We ran ωB97M-V/SMD//B3LYP-D4 on the aqueous cleavage of the Si-O bond of SiF3-OSiH3 (a cluster model of SiO2) by acid hydrolysis with H3O⁺ (4 further explicit waters, etchant at 1 mol/L, associative path) (remark: this method missed its lab check; probably too high, as the hydronium must stay beside the bond) and found that its electronic energy change on forming the reactant complex from the isolated reactants is -27.8 kJ/mol, its electronic energy of TS1 (Si–O bond formation) relative to the isolated reactants is -22.6 kJ/mol, its electronic energy of formation of the first intermediate (adduct) from the isolated reactants is -35.9 kJ/mol, its electronic energy change from the isolated reactants to transition state 2 (2 transfers of hydrogen) is 6.0 kJ/mol, its electronic energy of the second intermediate (adduct) relative to the isolated reactants is -19.4 kJ/mol and its E_elec(TS3, Si–O cleavage) − ΣE_elec(isolated reactants) is -14.3 kJ/mol.

We ran rev-vdW-DF2 on CH3C(O)2CHC(CH2)O* + O* -> CH3C(O)2CHC(CH)O* + OH* on Rh (100) (remark: not checked against measurements) and found that its reaction energy with each species adsorbed separately is 0.26 eV.